Calculated properties

formula  symmetry  case  theory  remark  VBM depth below vacuum [eV]
NaLiSe  F4̄3m  (110) slab, 9.2 Å film  SCAN  doubtful: the cells may differ in a second way, such as a distortion that only some of them made, so their differences needn't come from the stated change  4.62